When the etch reaction MgCl2(s) + 2 NH3(g) → MgCl2(NH3)2(g) of bulk MgCl2 crystal (R-3m) is calculated with RPBE//r2SCAN+rVV10 (remark: only r2SCAN+rVV10 has a lab check's verdict), the overall reaction energy per atom removed is -0.35 eV.

When the etch reaction AlF3(s) + 2 Hacac(g) → AlF(acac)2(g) + 2 HF(g) of bulk AlF3 crystal (R-3c) is calculated with rev-vdW-DF2//r2SCAN+rVV10 (remark: only r2SCAN+rVV10 has a lab check's verdict), the overall reaction energy per atom removed is 1.96 eV.